DFT results

Compound & Symmetry & Case & Functional & Remark & Substitution energy [eV] \\
\hline
Mg2Hf2Ti & I4/mmm, tetragonal & zinc replacing magnesium, 1 out of 10 & HSE06 & - & -0.1 \\
Ca2PtAu & Fm-3m, cubic & sodium replacing calcium, 1 out of 16 & MS0 & doubtful: it includes the strain energy of another functional's geometry & 1.2 \\